- hydroxylated α-cristobalite SiO2(101) (single silanols, 4.9 OH/nm²), C atom (in C6H19N3Sb; bonded to 3 H and N; C-N 1.45 Å; one of 4 alike) of reacted Sb(NMe2)3 (turned into C6H19N3Sb (with H from the slab, on O)), surface coverage 0.61 nm⁻²: r2SCAN ΔSCF on r2SCAN+rVV10 geometries (remark: not checked against measurements; other products may be lower; less sure, as electrons probably drifted into a level that the hole pulls down) core-level C 1s binding-energy shift (relative to C bonded to 3 H and N in gaseous Sb(NMe2)3) 0.38 eV